{"compound": "CoNi2B", "space_group": "Cmcm", "method": "MACE-MPA-0 (machine-learned potential)", "G_VRH [GPa]": 80.00, "isotropic Young's modulus in the Voigt–Reuss–Hill (VRH) scheme [GPa]": 213.8, "Poisson's ratio νH in the Hill approximation": 0.337, "longitudinal sound velocity vl (polycrystalline) [km s⁻¹]": 6.247, "polycrystalline shear wave velocity [km s⁻¹]": 3.100, "Debye temperature (elastic) [K]": 492.0}
{"compound": "Cd2Zn4S2Te3Se", "space_group": "Cm", "method": "Stillinger-Weber (force field)", "G_VRH [GPa]": 30.85, "isotropic Young's modulus in the Voigt–Reuss–Hill (VRH) scheme [GPa]": 80.14, "maximum phonon frequency at Γ (simulation cell) [cm-1]": 414.2, "alloy formation enthalpy from the P3m1 parent compounds CdZn₂STe₂ and CdZn₂SSe₂ [meV/atom]": 5.810, "Poisson's ratio νH in the Hill approximation": 0.299, "longitudinal sound velocity vl (polycrystalline) [km s⁻¹]": 4.490}
{"compound": "Mo1 N4 Ta3", "space_group": "#10", "method": "MACE-MPA-0 (machine-learned potential)", "G_VRH [GPa]": 162.1, "isotropic Young's modulus in the Voigt–Reuss–Hill (VRH) scheme [GPa]": 428.2, "Poisson's ratio νH in the Hill approximation": 0.321, "longitudinal sound velocity vl (polycrystalline) [km s⁻¹]": 6.760, "polycrystalline shear wave velocity [km s⁻¹]": 3.473, "Debye temperature (elastic) [K]": 525.0}
{"compound": "ordered Au₂C₃Se₂.₅S₀.₅", "space_group": "#1", "method": "PET-OMAD-S (machine-learned potential)", "G_VRH [GPa]": 13.44, "isotropic Young's modulus in the Voigt–Reuss–Hill (VRH) scheme [GPa]": 34.26, "maximum phonon frequency at Γ (simulation cell) [cm-1]": 1461, "Poisson's ratio νH in the Hill approximation": 0.274, "longitudinal sound velocity vl (polycrystalline) [km s⁻¹]": 2.477, "polycrystalline shear wave velocity [km s⁻¹]": 1.382}
{"compound": "Mn1 P1 Rh1", "space_group": "#62", "method": "PET-OMat-S (machine-learned potential)", "G_VRH [GPa]": 56.59, "isotropic Young's modulus in the Voigt–Reuss–Hill (VRH) scheme [GPa]": 153.0, "Poisson's ratio νH in the Hill approximation": 0.351, "longitudinal sound velocity vl (polycrystalline) [km s⁻¹]": 5.575, "polycrystalline shear wave velocity [km s⁻¹]": 2.669, "Debye temperature (elastic) [K]": 378.5}
{"compound": "BaSrGeS4", "space_group": "P21/m", "method": "PBEsol", "G_VRH [GPa]": 14.71, "isotropic Young's modulus in the Voigt–Reuss–Hill (VRH) scheme [GPa]": 38.83, "Poisson's ratio νH in the Hill approximation": 0.320}
{"compound": "Ba2 Cu1 Pt1 Zn6", "space_group": "#166", "method": "PET-OMat-S (machine-learned potential)", "G_VRH [GPa]": 24.47, "isotropic Young's modulus in the Voigt–Reuss–Hill (VRH) scheme [GPa]": 63.90, "elastic tensor component C11 [GPa]": 88.11, "elastic tensor component C12 [GPa]": 42.96, "elastic tensor component C13 [GPa]": 40.18, "elastic tensor component C33 [GPa]": 73.44}
{"compound": "MgZn2S3", "space_group": "Cmc21", "method": "r2SCAN", "G_VRH [GPa]": 29.10, "isotropic Young's modulus in the Voigt–Reuss–Hill (VRH) scheme [GPa]": 76.96, "Poisson's ratio νH in the Hill approximation": 0.322, "longitudinal sound velocity vl (polycrystalline) [km s⁻¹]": 5.722, "polycrystalline shear wave velocity [km s⁻¹]": 2.930, "Debye temperature (elastic) [K]": 357.0}
{"compound": "Sc1 Sn1 Zn1", "space_group": "#62", "method": "PET-MAD-S 1.6 (machine-learned potential)", "G_VRH [GPa]": 35.32, "isotropic Young's modulus in the Voigt–Reuss–Hill (VRH) scheme [GPa]": 91.27, "Poisson's ratio νH in the Hill approximation": 0.292, "longitudinal sound velocity vl (polycrystalline) [km s⁻¹]": 4.362, "polycrystalline shear wave velocity [km s⁻¹]": 2.364, "Debye temperature (elastic) [K]": 289.1}
{"compound": "Cu1 K2 Sb1", "space_group": "#63", "method": "r2SCAN", "G_VRH [GPa]": 9.09, "isotropic Young's modulus in the Voigt–Reuss–Hill (VRH) scheme [GPa]": 23.67, "Poisson's ratio νH in the Hill approximation": 0.302, "longitudinal sound velocity vl (polycrystalline) [km s⁻¹]": 3.085, "polycrystalline shear wave velocity [km s⁻¹]": 1.643, "Debye temperature (elastic) [K]": 171.3}
{"compound": "Ti5Co6Cu", "space_group": "Immm", "method": "EAM (force field)", "remark": "doubtful: it relaxed to a cell whose proportions differ from the given one's by over 8%", "G_VRH [GPa]": 41.62, "isotropic Young's modulus in the Voigt–Reuss–Hill (VRH) scheme [GPa]": 113.7, "Poisson's ratio νH in the Hill approximation": 0.366, "longitudinal sound velocity vl (polycrystalline) [km s⁻¹]": 5.454, "polycrystalline shear wave velocity [km s⁻¹]": 2.510, "Debye temperature (elastic) [K]": 351.4}
{"compound": "B2 Co5 Fe1", "space_group": "#4", "method": "PET-OMat-S (machine-learned potential)", "G_VRH [GPa]": 92.06, "isotropic Young's modulus in the Voigt–Reuss–Hill (VRH) scheme [GPa]": 242.0, "maximum phonon frequency at Γ (simulation cell) [cm-1]": 619.4, "alloy formation enthalpy from the Pnma parent compounds Fe₃B and Co₃B [meV/atom]": -6.490, "Poisson's ratio νH in the Hill approximation": 0.314, "longitudinal sound velocity vl (polycrystalline) [km s⁻¹]": 6.444}
{"compound": "Zr12Al5InN6", "space_group": "P-62m", "method": "PET-OMat-S (machine-learned potential)", "G_VRH [GPa]": 79.05, "isotropic Young's modulus in the Voigt–Reuss–Hill (VRH) scheme [GPa]": 196.8, "maximum phonon frequency at Γ (simulation cell) [cm-1]": 510.7, "alloy formation enthalpy from the P63/mmc parent compounds Zr₂InN and Zr₂AlN [meV/atom]": 4.594, "Poisson's ratio νH in the Hill approximation": 0.244, "longitudinal sound velocity vl (polycrystalline) [km s⁻¹]": 6.297}
{"compound": "Cd1 P1 Sb1 Sn1", "space_group": "#9", "method": "LDA", "G_VRH [GPa]": 25.79, "isotropic Young's modulus in the Voigt–Reuss–Hill (VRH) scheme [GPa]": 66.92, "Poisson's ratio νH in the Hill approximation": 0.297}
{"compound": "Al3 Ga1 In1 Pt1", "space_group": "#24", "method": "MACE-MPA-0 (machine-learned potential)", "G_VRH [GPa]": 30.25, "isotropic Young's modulus in the Voigt–Reuss–Hill (VRH) scheme [GPa]": 80.28, "maximum phonon frequency at Γ (simulation cell) [cm-1]": 295.4, "alloy formation enthalpy from the P4/mmm parent compounds PtAl₄Ga and PtIn₄Ga [meV/atom]": 47.77, "Poisson's ratio νH in the Hill approximation": 0.327, "longitudinal sound velocity vl (polycrystalline) [km s⁻¹]": 4.228}
{"compound": "strontium hexafluorotitanate (SrTiF₆)", "space_group": "#166", "method": "PBEsol", "G_VRH [GPa]": 15.56, "isotropic Young's modulus in the Voigt–Reuss–Hill (VRH) scheme [GPa]": 43.13, "elastic tensor component C11 [GPa]": 85.89, "elastic tensor component C12 [GPa]": 64.64, "elastic tensor component C13 [GPa]": 36.27}
{"compound": "La2 Zn2 Zr3", "space_group": "#160", "method": "MACE-MPA-0 (machine-learned potential)", "G_VRH [GPa]": 21.97, "isotropic Young's modulus in the Voigt–Reuss–Hill (VRH) scheme [GPa]": 58.24, "elastic tensor component C11 [GPa]": 100.3, "elastic tensor component C12 [GPa]": 51.45, "elastic tensor component C13 [GPa]": 29.35, "elastic tensor component C33 [GPa]": 86.52}
{"compound": "Mg1 S1 Sc3", "space_group": "#221", "method": "PET-OMAD-S (machine-learned potential)", "G_VRH [GPa]": 42.91, "isotropic Young's modulus in the Voigt–Reuss–Hill (VRH) scheme [GPa]": 106.4, "elastic tensor component C11 [GPa]": 161.9, "elastic tensor component C12 [GPa]": 21.44, "elastic tensor component C44 [GPa]": 30.50, "Poisson's ratio νH in the Hill approximation": 0.240}
{"compound": "Mg1 Pb3 Se6 Sn2", "space_group": "#156", "method": "PET-OMAD-S (machine-learned potential)", "G_VRH [GPa]": 24.48, "isotropic Young's modulus in the Voigt–Reuss–Hill (VRH) scheme [GPa]": 63.38, "elastic tensor component C11 [GPa]": 79.78, "elastic tensor component C12 [GPa]": 31.36, "elastic tensor component C13 [GPa]": 41.76, "elastic tensor component C33 [GPa]": 73.62}
{"compound": "Ga2 Ge1 Te1", "space_group": "#122", "method": "PET-MAD-S 1.6 (machine-learned potential)", "G_VRH [GPa]": 29.47, "isotropic Young's modulus in the Voigt–Reuss–Hill (VRH) scheme [GPa]": 74.91, "elastic tensor component C11 [GPa]": 80.87, "elastic tensor component C12 [GPa]": 40.47, "elastic tensor component C13 [GPa]": 41.20, "elastic tensor component C33 [GPa]": 82.86}
{"compound": "Bi1 Se4 Tl5", "space_group": "#12", "method": "PBEsol", "G_VRH [GPa]": 10.80, "isotropic Young's modulus in the Voigt–Reuss–Hill (VRH) scheme [GPa]": 27.97, "Poisson's ratio νH in the Hill approximation": 0.295, "longitudinal sound velocity vl (polycrystalline) [km s⁻¹]": 2.086, "polycrystalline shear wave velocity [km s⁻¹]": 1.125, "Debye temperature (elastic) [K]": 120.2}
{"compound": "Fe1 Ir1 Ta5 V1", "space_group": "#25", "method": "PET-OMat-S (machine-learned potential)", "G_VRH [GPa]": 91.56, "isotropic Young's modulus in the Voigt–Reuss–Hill (VRH) scheme [GPa]": 240.9, "maximum phonon frequency at Γ (simulation cell) [cm-1]": 298.4, "alloy formation enthalpy from the Pm3̄ parent compounds V₆FeIr and Ta₆FeIr [meV/atom]": 28.35, "Poisson's ratio νH in the Hill approximation": 0.316, "longitudinal sound velocity vl (polycrystalline) [km s⁻¹]": 4.711}
{"compound": "Ag2In2STe2Se", "space_group": "C2", "method": "PET-OMat-S (machine-learned potential)", "G_VRH [GPa]": 13.52, "isotropic Young's modulus in the Voigt–Reuss–Hill (VRH) scheme [GPa]": 36.41, "maximum phonon frequency at Γ (simulation cell) [cm-1]": 262.3, "alloy formation enthalpy from the C2 parent compounds Ag₂In₂STe₃ and Ag₂In₂SSe₃ [meV/atom]": 8.537, "Poisson's ratio νH in the Hill approximation": 0.346, "longitudinal sound velocity vl (polycrystalline) [km s⁻¹]": 3.243}
{"compound": "Ag1 Cu1 Sb1", "space_group": "#139", "method": "MACE-MPA-0 (machine-learned potential)", "G_VRH [GPa]": 15.60, "isotropic Young's modulus in the Voigt–Reuss–Hill (VRH) scheme [GPa]": 43.28, "elastic tensor component C11 [GPa]": 91.33, "elastic tensor component C12 [GPa]": 43.70, "elastic tensor component C13 [GPa]": 50.48, "elastic tensor component C33 [GPa]": 106.6}
{"compound": "Ag3 Cu1 Fr3 Rb1", "space_group": "#69", "method": "PBEsol", "G_VRH [GPa]": 6.06, "isotropic Young's modulus in the Voigt–Reuss–Hill (VRH) scheme [GPa]": 15.23, "maximum phonon frequency at Γ (simulation cell) [cm-1]": 75.61, "alloy formation enthalpy from the Pmmm parent compounds Fr₃RbAg₄ and Fr₃RbCu₄ [meV/atom]": 2.530, "Poisson's ratio νH in the Hill approximation": 0.257, "longitudinal sound velocity vl (polycrystalline) [km s⁻¹]": 1.748}
{"compound": "ordered K₂CuAs₀.₅Sb₀.₅", "space_group": "#38", "method": "r2SCAN", "G_VRH [GPa]": 9.93, "isotropic Young's modulus in the Voigt–Reuss–Hill (VRH) scheme [GPa]": 25.86, "Poisson's ratio νH in the Hill approximation": 0.302, "longitudinal sound velocity vl (polycrystalline) [km s⁻¹]": 3.255, "polycrystalline shear wave velocity [km s⁻¹]": 1.732, "Debye temperature (elastic) [K]": 185.2}
{"compound": "Co4 Ga3 V1", "space_group": "#139", "method": "MACE-MPA-0 (machine-learned potential)", "G_VRH [GPa]": 59.73, "isotropic Young's modulus in the Voigt–Reuss–Hill (VRH) scheme [GPa]": 161.9, "elastic tensor component C11 [GPa]": 301.3, "elastic tensor component C12 [GPa]": 86.32, "elastic tensor component C13 [GPa]": 176.4, "elastic tensor component C33 [GPa]": 197.4}
{"compound": "ordered Ta₀.₂₅Nb₀.₇₅Mo", "space_group": "#10", "method": "PET-OMat-S (machine-learned potential)", "G_VRH [GPa]": 57.64, "isotropic Young's modulus in the Voigt–Reuss–Hill (VRH) scheme [GPa]": 158.6, "Poisson's ratio νH in the Hill approximation": 0.376, "longitudinal sound velocity vl (polycrystalline) [km s⁻¹]": 5.297, "polycrystalline shear wave velocity [km s⁻¹]": 2.360, "Debye temperature (elastic) [K]": 308.8}
{"compound": "Au1 Ca1 Sc1 Te3", "space_group": "#11", "method": "PBEsol", "G_VRH [GPa]": 22.76, "isotropic Young's modulus in the Voigt–Reuss–Hill (VRH) scheme [GPa]": 58.27, "Poisson's ratio νH in the Hill approximation": 0.280, "longitudinal sound velocity vl (polycrystalline) [km s⁻¹]": 3.261, "polycrystalline shear wave velocity [km s⁻¹]": 1.803, "Debye temperature (elastic) [K]": 201.2}
{"compound": "Bi1 Ge1 Y1", "space_group": "#63", "method": "SevenNet-0 (machine-learned potential)", "G_VRH [GPa]": 15.03, "isotropic Young's modulus in the Voigt–Reuss–Hill (VRH) scheme [GPa]": 41.00, "Poisson's ratio νH in the Hill approximation": 0.364, "longitudinal sound velocity vl (polycrystalline) [km s⁻¹]": 3.005, "polycrystalline shear wave velocity [km s⁻¹]": 1.389, "Debye temperature (elastic) [K]": 156.6}
{"compound": "ZnGa2S2Se2", "space_group": "P1", "method": "PET-OMat-S (machine-learned potential)", "G_VRH [GPa]": 26.54, "isotropic Young's modulus in the Voigt–Reuss–Hill (VRH) scheme [GPa]": 65.16, "maximum phonon frequency at Γ (simulation cell) [cm-1]": 323.5, "Poisson's ratio νH in the Hill approximation": 0.228, "longitudinal sound velocity vl (polycrystalline) [km s⁻¹]": 4.168, "polycrystalline shear wave velocity [km s⁻¹]": 2.475}
{"compound": "Mg1 N4 W1 Zn2", "space_group": "#121", "method": "PET-OMat-S (machine-learned potential)", "G_VRH [GPa]": 59.92, "isotropic Young's modulus in the Voigt–Reuss–Hill (VRH) scheme [GPa]": 156.1, "elastic tensor component C11 [GPa]": 191.6, "elastic tensor component C12 [GPa]": 102.7, "elastic tensor component C13 [GPa]": 106.0, "elastic tensor component C33 [GPa]": 172.9}